Simulation summary

| Formula | Symmetry | System | Functional | Remark | Result |
|---|---|---|---|---|---|
| reaction Ru(Me-amd)(CO)2* → Ru(Me-amd)(CO)* + CO* on Al/Ru-terminated RuAl(110) | - | Me-amd: N,N'-dimethylacetamidinate | rev-vdW-DF2 | this method puts whole depositions too far uphill | reaction energy at infinite separation of the adsorbed species -0.12 eV |
| surface step Ir(CH2CHCH2)3* + H* → Ir(CH2CHCH2)2* + CH3CHCH2* on the (100) face of iridium | - | - | RPBE//rev-vdW-DF2 | only an estimate, as no saddle converged | reaction barrier referenced to the separately adsorbed reactants 0.33 eV |
| initially bare Rh(111), after adsorbing 5.4 O per nm² | - | removal of one surface atom as RhO2(g), 0.75 nm² cell | rev-vdW-DF2//r²SCAN+rVV10 | not checked against measurements; an upper bound; its electronic state is in doubt; r2SCAN+rVV10's magnetism here may be an artefact | ΔE_rem (minimum over sites found, any ligands supplied by the surface) 6.75 eV |
| α-Al2O3 | R-3c | interstitial Pt, net spin 1 μB at charge -1 and 0 μB at charge -2, in a metastable form at charge -2 | HISS | one charge is never the lowest (negative U); this method missed its lab check | transition level ε(-2/-1) measured from the VBM 6.66 eV; transition level ε(-2/-1) measured down from the CBM 2.78 eV |
| cubic BN | - | Mg–vacancy defect pair (Mg_B–V_N), charge -2, atom: B with 1 N at 1.55 Å, 2 B at 1.86 to 1.87 Å and 1 Mg at 2.03 Å, 1.0 Å from the defect | HSE06 ΔSCF on r²SCAN geometries | such values missed their lab check, which had only other elements; the ground state's spin is unsure | B 1s binding energy shift with respect to the pristine bulk -2.75 eV |
| Os | P63/mmc, #194 | N–vacancy complex, vacancies in thermal equilibrium, N2 partial pressure of 1 bar, neglecting compound formation | RPBE on rescaled r²SCAN geometries | not checked against measurements | log10 of the equilibrium concentration of dissolved N in atoms per host atom at 100 °C -65.2; log10 of the equilibrium concentration of dissolved N in atoms per host atom at 400 °C -38.0; log10 of the equilibrium concentration of dissolved N in atoms per host atom at 800 °C -25.3 |
| amorphous SiO2 with 4.1 OH per nm² | - | etch step (*O)3SiF + CF2(g) → (*O)2SiF-CF2-*O (CF2 inserting into the Si-O back bond), at a site with one Si that starts bonded to F at 1.58, O at 1.60, O at 1.61 and O at 1.63 Å, whose 1.60 Å bond breaks, 1.45 nm² cell | HSE06-D3(BJ)//r²SCAN+rVV10 with a ωB97M-V cluster correction | r2SCAN+rVV10 missed its lab check on barriers; one patch of a glass that a learned potential made; one site of one small amorphous model; the reference surface relaxed to a lower form; the surface is metastable, as it has a lower form | forward barrier from the adsorbed state 0.79 eV; TS energy relative to isolated reactants 0.66 eV; reverse activation energy 0.85 eV; overall energy barrier (largest rise from any state to a later one) 0.79 eV |
| hydroxylated monoclinic HfO2(-111), with 2.3 terminal OH and 2.3 bridging OH per nm², after adding 3.1 HF per nm² | - | one impact of a neutral 25 eV Ar atom, impacting along the normal, in-plane distances 0.31 Å from Hf (2.1 Å below the top) and 1.68 Å from O (1.6 Å below the top), at 0 K, when the force on the projectile peaks | r²SCAN molecular dynamics | one trajectory, not a mean | total force on the impinging particle 73.4 eV/Å; projectile distance to the closest hafnium atom 1.58 Å; depth of the impinging particle referenced to the topmost atom of the host (positive downwards) 0.57 Å; kinetic energy of the projectile 1.23 eV |
| layered hexagonal (held flat) GaN with P on 2.08% of the anion sites | - | stress-free, Ga48PN47 cell | r²SCAN+rVV10 | - | average volume per cation 22.65 Å³; c/a ratio 1.441 |
| amorphous HfO2 on monolayer WS2 | - | O atom (bonded to 1 O at 1.46 Å and 3 Hf at 2.09 to 2.29 Å; 1.5 Å from the defect's centre; 2.4 Å into the amorphous HfO2 from the interface) at an O dangling bond (backed by three Hf) (charge +1; 1.5 Å into the amorphous HfO2 from the interface) in a stack | r²SCAN ΔSCF on HSE06+D3(BJ) geometries | atoms' shifts narrowly missed their lab check; one small model of the interface; the defect has rebonded away from its first site | O 1s CLS vs. the same atom with the defect absent 3.21 eV |
| [Sn(C6H4O2)(OH)4]²⁻(aq) | - | octahedral, singlet, ligand bound by 2 phenolic O; ligand, in any protonation state: catecholate | B3LYP-D4/C-PCM with no outer waters | - | length of the O–H bond to the most positive H atom 0.969 Å; vibrational ZPE 359.1 kJ mol⁻¹; coordination number of the Sn center 6 |
| Nb3Al | Pm-3n, #223 | free-standing [110] NW (diameter 0.92 nm), 28 atoms/cell, cell formula Al7Nb21 | r²SCAN | this method missed its lab check on elements' work functions; magnetic here, unlike the bulk, perhaps spuriously | electron work function 3.49 eV |
| amorphous In-Ga-Zn oxide (In:Ga:Zn = 1:1:4) | - | O atom (bonded to 1 In and 3 Zn; 2.91 Å from the defect) at an O vacancy with one H 4.2 Å away (charge -1; as H on metal; the missing O was bonded to 4 Zn; the metals nearest to the vacant site are Zn at 1.5 Å, Zn at 1.7 Å, In at 2.1 Å, Zn at 2.7 Å and Zn at 3.3 Å) | LAK on r²SCAN geometries | such values missed their lab check; a learned potential made the glass; it may ionize in a larger cell; metals trap two of the electrons, and in HSE06 such forms are almost never as stable as charge +1; the sign means little, as η is near 1 | oxygen-17 quadrupolar coupling C_Q -2.70 MHz |
| beta-Si3N4 | - | Cd-for-Si substitution (Cd_Si), direction-averaged, defect charge -2, carrier-phonon scattering not included | HSE06 (partly with r²SCAN force constants) + T-matrix and Boltzmann transport | the same calculation in r2SCAN missed its lab check on dopants that give free carriers; the defect's scattering is probably a little low; this method makes the pure crystal's conductivity far too high; a defect's relative effect may be much too large | number density of defects degrading the 300 K lattice thermal conductivity by 10% 1.5e+18 per cm³; number density of defects degrading the 300 K lattice thermal conductivity by 50% 2.4e+19 per cm³ |
| Si | - | Au–Ga defect pair (Au_Si–Ga_Si), N↑ − N↓ equivalent to 2 μB at q = 0 and 1 μB at q = -1 | HISS | the spin is unsure; from an extrapolated curve; such barriers missed their lab check, and real ones can be far lower | classical activation energy for electron capture at charge 0, from the CC diagram 0.30 eV; classical activation energy for hole capture at charge -1, from the CC diagram 0.79 eV |
| gas-phase electron-impact dissociative ionization Cr(OAc)3 + e⁻ → OAc⁺ (rearranged) + Cr(OAc)2 + 2e⁻ | - | - | ωB97M-V//ωB97X-D3(BJ) | not checked against measurements | thermodynamic threshold (T = 0 K) 11.23 eV |
| amorphous Si2N2O with 1.7 NH2, 3.4 OH and 3.4 NH per nm² | - | etch step (*NH)2(*O)Si(OH) + HCl(g) → (*NH)2SiCl(OH) + *OH (HCl breaking the Si-O back bond), at the Si that starts bonded to O at 1.62, O at 1.66, N at 1.70 and N at 1.73 Å, whose 1.66 Å bond breaks, 1.18 nm² cell | r²SCAN+rVV10 | not checked against measurements; a proton is already shared or passed in the adsorbed state; one patch of a glass that a learned potential made; one site of one small amorphous model; the surface is metastable, as it has a lower form | ΔE_ads prior to reaction (< 0 when bound) -0.83 eV |
| baddeleyite (ZrO2) | - | C–Si defect pair (C_O–Si_Zr), charge -1, spin 1/2, on the O site with 4 Zr at a mean 2.21 Å, about C1 symmetry, nucleus: Zr with 6 O at 2.03 to 2.35 Å and 1 C at 2.35 Å, 2.35 Å from the atom with the most spin | r²SCAN on HSE06 geometries | this charge is never the stable one | CQ(⁹¹Zr) -35.1 MHz; integrated spin magnetization in the atom's Voronoi volume 0.020 electrons |
| a single Na adatom on θ-TaN(0001), with a full layer of NH in the places of the next N | - | - | transition-state theory on RPBE with rev-vdW-DF2's prefactor | the same calculation in r2SCAN+rVV10 missed its lab check on barriers; an idealized termination | k_hop per path along the easiest direction (T = 25 °C) 2.4e+08 s⁻¹; k_hop per path along the easiest direction (T = 100 °C) 1.8e+09 s⁻¹; k_hop per path along the easiest direction (T = 250 °C) 1.8e+10 s⁻¹; k_hop per path along the easiest direction (T = 400 °C) 6.4e+10 s⁻¹ |
| [TaO(C6H8N3O2)(OH)2] dissolved in water | - | octahedral, singlet, ligand bound by 1 amine N, 1 carboxyl O and 1 ring N, protonated at ring N; ligand, in any protonation state: L-histidinate | B3LYP-D4/C-PCM with 12 explicit outer waters | - | mean coordination bond length ⟨Ta–O(carboxyl)⟩ 2.098 Å; ⟨r(Ta–N_amine)⟩ 2.275 Å; average Ta–N bond distance to the ligand ring 2.423 Å; average Ta–O(oxo) bond length 1.781 Å; average Ta–O(hydroxide) bond length 1.954 Å; number of solute–H···OH₂ hydrogen bonds to the outer waters 2 |
| hydroxylated β-Ga2O3(010) with 5.8 terminal and 5.8 bridging OH/nm² | - | reaction OH* + EtOH → OEt* + H2O (surface group's replacement), 1.37 nm² supercell | r²SCAN+rVV10 | not checked against measurements | adsorption energy of the reactant before it reacts (negative values mean binding) -1.11 eV; reaction energy from separated reactants to separated products -0.09 eV; energy of the adsorbed products relative to the separated reactants, before desorption -0.71 eV; energy needed to release the adsorbed product into the gas phase 0.62 eV |
| Ru(10-10) + 4.4 Br/nm² (adsorbed on the bare surface) | - | removal of one surface atom as RuBr3(g), 0.92 nm² supercell | rev-vdW-DF2//r²SCAN+rVV10 | not checked against measurements; an upper bound; its electronic state is in doubt; r2SCAN+rVV10's magnetism here may be an artefact | ΔE_rem (minimum over sites found, any ligands supplied by the surface) 9.57 eV |
| defect complex of an oxygen vacancy and an added fluorine atom near the a-ZrO2/a-Al2O3 heterointerface | - | at a depth of 1.9 Å in amorphous Al2O3 from interface 1 | HISS | one site in one model; includes a wider rearrangement of the stack; not checked against measurements | binding energy of F relative to a free F atom (positive if bound), charge state +1 before and after binding 7.73 eV; binding energy with respect to atomic F (positive = exothermic binding) at EF = EC of amorphous ZrO2 5.47 eV |
| gaseous SnH2Ph | - | name: dihydrido(phenyl)tin | G0W0@ωB97X-D3(BJ)//ωB97X-D3(BJ) | not checked against measurements | vertical ionization energy from occupied level 1 (counted from the HOMO, degenerate levels as one) 7.8 eV; vertical ionization energy from occupied level 2 (counted from the HOMO, degenerate levels as one) 9.3 eV; vertical ionization energy from occupied level 3 (counted from the HOMO, degenerate levels as one) 9.6 eV; vertical ionization energy from occupied level 4 (counted from the HOMO, degenerate levels as one) 10.4 eV; vertical ionization energy from occupied level 5 (counted from the HOMO, degenerate levels as one) 10.6 eV; vertical ionization energy from occupied level 6 (counted from the HOMO, degenerate levels as one) 11.4 eV |